According to LC-ωPBE-D3(BJ)/SMD//B3LYP-D4, the aqueous cleavage of the Si-Si bond of SiF3-SiH3 (a cluster model of silicon) by F⁻ with NH4⁺ (3 further explicit waters, etchant at 1 mol/L, its parts already together, associative path) (remark: this method missed its lab check) has a Gibbs free energy of activation ΔG‡ at 25 °C for the greatest climb from the reactants or any previously reached minimum of 99.0 kJ mol⁻¹ and a log10 of the pseudo-first-order Eyring rate constant per bond in s⁻¹ at 25 °C and 1 mol/L preassociated etchant of -4.5.
At the transition-state theory on RPBE//r²SCAN+rVV10 level, the reaction O-Fe(iPr-amd)* + NH3 → O-Fe(NH2)* + HiPr-amd (co-reactant's ligand exchange; following O-H* + Fe(iPr-amd)2 → O-Fe(iPr-amd)* + HiPr-amd; the grafted Fe is bonded to one O and one OH of the surface; iPr-amd = N,N'-diisopropylacetamidinato) on SiO2(101) surface (α-cristobalite) bearing 4.9 OH/nm² as single silanols (slab model with a 1.63 nm² lateral cell) (remark: r2SCAN+rVV10 missed its lab check on barriers) shows a log10(k/s⁻¹) from the adsorbed state at 300 °C of 7.3 and a log10(k/s⁻¹) from the adsorbed state at 400 °C of 8.0.
According to rev-vdW-DF2, the reaction Co(cyclo[CCHCHCHCH])(CO)2* → Co(CO)2* + cyclo[CCHCHCHCH]* on Co/Si-terminated CoSi2(110) has a dTS(Co-C), breaking bond of 3.38 angstrom, a TS imaginary mode frequency with a frozen slab (absolute value) of 66 cm-1, a Bader charge on the adsorbate in the transition state (net) of -1.48 e and a ZPE(TS) − ZPE(reactant state) of -0.04 eV.
According to r²SCAN+rVV10, rutile TiO2 with 1 Mg for Ti and 1 W for Ti in 16 formula units (lowest arrangement found, stress-free, space group Fmm2) (remark: not checked against measurements) has an average Ti–ligand bond length of 1.952 angstrom, a shortest Ti bond length of 1.848 angstrom, an effective coordination number of Ti of 5.9, a maximum atomic displacement of Ti relative to its ideal position of 0.11 angstrom, an average W–ligand bond length of 1.910 angstrom and a shortest W bond length of 1.854 angstrom.
According to ωB97M-V/SMD//B3LYP-D4, the TS1 structure for attack of HF on Ti(OH)3-OTi(OH)3 (a molecular model of TiO2) leading to Ti–O cleavage in water (3 further explicit waters, etchant at 1 mol/L, a path on which the metal first binds the new group; at this point: Ti-F forms and H transfer) has a Ti–O(leaving group) Wiberg bond index of 1.1.
According to harmonic transition-state theory on r²SCAN+rVV10//rev-vdW-DF2, the decomposition Mo((CH3)3CN)2(N(CH3)2)2(a) → Mo((CH3)3CN)2(CH3NCH2)(N(CH3)2)(a) + H(a) on pre-covered Mo(321), 5.4 CO nm⁻² (slab area 1.67 × 10⁻¹⁴ cm² per cell) (remark: the same calculation in rev-vdW-DF2 missed its lab check on clean surfaces' barriers; the barrier may be far too high, as the path may not begin at the reactant's lowest pose; may be too fast, as any rise to the separated fragments isn't counted) has a log₁₀ of the forward rate constant kf (s⁻¹) at 200 °C of 2.0, a log₁₀ of the forward rate constant kf (s⁻¹) at 300 °C of 3.7, a log₁₀ of the forward rate constant kf (s⁻¹) at 400 °C of 5.0 and a decadic logarithm of the reactive sticking coefficient at 300 °C in the absence of blocking by the layer of 0.0.
According to rev-vdW-DF2, the elementary step CHNH2* → NH2* + CH* over Al/Cu-terminated CuAl2(101) (θ phase) (remark: not checked against measurements) has an energy change of the surface reaction, each species adsorbed on its own of -0.64 eV.
At the r²SCAN level, a freestanding 0.48 nm (110) film of ScAl (space group Pm-3m) (2-layer slab at 300 K, current in the [001] direction) (remark: not checked against measurements) shows a ballistic-limit G/W (chemical potential shift Δμ = -0.2 eV) of 2.78 G₀/nm, a ballistic-limit G/W (chemical potential shift Δμ = -0.1 eV) of 3.21 G₀/nm, a ballistic-limit G/W (chemical potential shift Δμ = +0.1 eV) of 4.13 G₀/nm and a ballistic-limit G/W (chemical potential shift Δμ = +0.2 eV) of 3.89 G₀/nm.
According to DD-RSH-CAM, Mn replacing Ce in ceria (CeO2) (space group Fm-3m) has a shortest Mn–O separation, defect charge -3 of 2.33 angstrom and a Mn displacement from the ideal lattice site, charge state -3 of 0.12 angstrom.
According to HSE, a regular Ge-Ge bond with added F near the interface of nitrided GeO2 on Ge(001) (1.1 Å deep in Ge, measured from interface 2) (remark: one site in one model) has a total spin magnetic moment (q = 0) of 1 Bohr magnetons, a d(F–Ge), shortest bond of the F atom, q = 0 of 1.872 angstrom, an IAO-based partial atomic charge on F at total charge 0 of -0.53 e and a largest atomic Hirshfeld spin population, on Ge, charge state 0 of 0.25 Bohr magnetons.
At the r²SCAN+rVV10 on rev-vdW-DF2 geometries level, an ordered monolayer of the carboxylic acid C12H22O2 (R-COOH → RCOO* + H*, R = undec-10-enyl, H* on a surface anion) on bare SnO2(110) in the rutile structure (packing density 4.66 molecules/nm², 2 per supercell) (remark: this kind of calculation missed its lab check; sensitive to the slab's thickness; such changes were mostly too negative; not every molecule is bonded to the surface; protons moved, so the layer isn't quite the equation's product) shows a ΔWF upon coating (vacuum-level offset, band bending not included) of -1.84 eV.
According to RPBE-D3//r²SCAN+rVV10, H2 on aminated m-HfO2(001) with 3.8 nm⁻² of bridging NH2 and 3.8 nm⁻² of bridging OH (molecular adsorption, coverage 0.95 nm⁻²) (remark: not checked against measurements; the surface is metastable, as it has a lower form) has an E_ads (negative for stable adsorption) of -0.13 eV.
At the DD-PBE0 on HSE06 geometries level, substitutional Re on the Si site (Re_Si) in zinc-blende SiGe (an ordered alloy, charge 0, spin 1/2, about D2d symmetry, nucleus: Si with 4 Ge at 2.40 Å, 7.86 Å from the atom with the most spin, mean of 8 alike) shows a net spin within the atom's Voronoi cell of 0.002 electrons.
At the harmonic transition-state theory on rev-vdW-DF2 level, the reaction MoCp2* → Mo(Cp)* + (Cp)* on Si-terminated hexagonal MoSi2(10-11) (remark: this method missed its lab check on barriers) shows a log10 of the reverse rate coefficient in s⁻¹ per surface site at 300 °C, for unit coverages of the reacting species of 2.1.
According to PBEsol on r²SCAN geometries, Cr impurity in ruthenium monosilicide (space group Pm-3m) (chemical potentials bounded by the elemental phases or spontaneous vacancy formation, competing compounds not considered) (remark: the same calculation in r2SCAN missed its lab check) has a Ru-rich equilibrium activation enthalpy of diffusion via V_Si, with its most stable site as the zero of energy of 3.99 eV and an equilibrium activation energy for diffusion by the Si vacancy mechanism, relative to its most stable site (Si-rich limit) of 6.76 eV.
According to r²SCAN, an O vacancy with 2 N in place of 2 O beside it near the interface of amorphous SiO2 on amorphous InGaZnO4 (model 2) (3.2 Å into the amorphous InGaZnO4 from interface 1) (remark: one site in one model; a nearby site is lower; a lower state of another sort isn't counted; a lower structure may be missing; involves a charge at which two N have bonded as N2 or its anion; the defect moves or rebonds away from this site; an unsure charge correction; not checked against measurements) has an energy of the passivating reaction with atom exchange against N2 and O2 molecules (negative when exothermic), Fermi level mid-gap in amorphous InGaZnO4 of 0.83 eV.
At the r²SCAN level, substitutional Hf on the Al site adjacent to substitutional Hf on the Al site (Hf_Al–Hf_Al) in w-aluminum nitride (charge -2, atom: Hf with 5 N at 2.04 to 2.86 Å, part of the defect) shows a Hf Bader charge q (ground state) of 1.38 e.
At the one-shot HSE06 on r²SCAN+rVV10 orbitals and geometries level, an antipolar Pbca Hf0.5Zr0.5O2 (100) slab in vacuum (6 cation layers) (indexing cell: 10.0 × 5.2 × 5.1 Å, cation order: alternating Hf/Zr planes, H2O coverage: 1 per 27 Å² cell on each face) (remark: the same calculation in r2SCAN+rVV10 missed its lab check; the bare film is only metastable) shows an energy of adsorption on the initially bare film, per H2O (negative when energetically favoured) of -1.732 eV.
At the rev-vdW-DF2 level, Sb_Al in RuAl(110) (Al/Ru-terminated, site depth 4.2 Å) shows a height h of Sb above the top atoms of the bare surface of -4.20 angstrom, a Sb offset from the lattice site of 0.02 angstrom, a shortest d(Sb–Ru) of 2.61 angstrom, a shortest d(Sb–Al) of 3.04 angstrom, an atoms-in-molecules (AIM) charge of antimony of 0.48 e and a largest shift in a host atom's position of 0.09 angstrom.
At the r²SCAN+rVV10 level, wurtzite BeO with 41.7% Zn on the cation sublattice (relaxed lattice parameters and positions (zero stress), one Be28Zn20O48 SQS, no configurational averaging) (remark: the same calculation in HSE06 missed its lab check) shows a theoretical E_gap (counting any defect levels) of 3.54 eV.
At the transition-state theory with Eckart tunneling on r²SCAN-D4//ωB97X-D3(BJ) level, the homogeneous gas-phase protolytic reaction between B(CH3)(OCH3)2 and CH3OH producing B(OCH3)3 and CH4 (remark: the same calculation in ωB97M-V missed its lab check on rates) shows a log10 rate constant (cm3 molecule-1 s-1, 100 °C, high-P limit) of -31.5, a log10 rate constant (cm3 molecule-1 s-1, 200 °C, high-P limit) of -28.1, a log10 rate constant (cm3 molecule-1 s-1, 300 °C, high-P limit) of -25.8 and a log10 rate constant (cm3 molecule-1 s-1, 400 °C, high-P limit) of -24.1.
According to r²SCAN, an O atom (bonded to 2 In and 2 Zn; 3.94 Å from the defect) at an O vacancy (charge 0; the missing O was bonded to 3 In and 1 Zn; nearest metals Zn at 1.6 Å, In at 2.0 Å, In at 2.0 Å, In at 2.9 Å and In at 3.1 Å) in In-Zn-O in the amorphous phase (In:Zn at. ratio 1:1) (remark: not checked against measurements; a learned potential made the glass; with the core hole its sign may differ) has an O 1s XPS binding energy shift (initial-state approximation) referenced to the mean of all O sites in the defect-free film of -0.30 eV and a ΔEB(O 1s, initial state) with respect to the same site in the defect-free cell of -0.01 eV.
At the HSE level, a Si atom (bonded to 2 Si at 2.36 to 2.49 Å and 1 Ge at 2.40 Å; 2.0 Å from the defect's centre; 2.1 Å into the Si0.5Ge0.5 from the interface) at a Ge vacancy (charge 0; 3.5 Å into the Si0.5Ge0.5 from the interface) in a stack of pseudomorphic Si0.5Ge0.5 on Si(001) (remark: one small model of the interface) shows a net charge on Si from ground-state IAO population analysis of 0.01 e.
According to r²SCAN+rVV10, a polar tetragonal (P4mm) BaTiO3(001) slab between the (001) faces of two short-circuited platinum electrodes (thickness 17 cation planes, BaO ends, fcc Pt electrodes strained to the ferroelectric, ideal sharp monodomain model, complete Pb replacement of the top interface's outermost cations, P pointing away from the top interface) (remark: not checked against measurements) has an Ez in the film (+z along the out-of-plane polarization) of 1.0 MV/cm.